crystal  symmetry  method  bulk modulus [GPa]
trigonal Cd3S2Se  P-3m1  PET-OMat-S (machine-learned potential)  67